Calculated properties

Within r2SCAN with half a core hole, an O atom (neighbours Zn at 1.86 Å (which has 3 O), In at 2.04 Å (5 O), In at 2.10 Å (5 O); 3.3 Å from the defect) at an O vacancy (charge +2; the missing O was bonded to 2 In and 1 Ga; nearest metals In at 2.3 Å, Ga at 2.9 Å, In at 3.0 Å, Ga at 3.7 Å and Ga at 3.8 Å) in amorphous InGaZnO4 (a-InGaZnO4) (remark: such values missed their lab check; a learned potential made the glass) is found to have a shift of the onset of the O K-edge absorption (relative to the same atom without the defect) of 0.11 eV and a shift of the centroid of the O K-edge absorption (relative to the same atom without the defect) of -0.06 eV.